Calculated properties

According to PBEsol, an ultrathin sheet of zinc oxide has an E<sub>vac</sub> − E<sub>CBM</sub> of 3.46 eV.

At the PBE level, MnFePtNi intermetallic (space group Pmmm) shows a formation enthalpy of -0.15 eV/atom.

According to PBE+D3(BJ), magnesium tin arsenide (MgSnAs<sub>2</sub>) (space group R3m) has a formation enthalpy of -0.22 eV/atom.

According to PBEsol, CHf<sub>3</sub>N<sub>2</sub> (space group P-3m1) (+1.6% biaxial strain in the (0001) plane) has a calculated bandgap of 0.00 eV.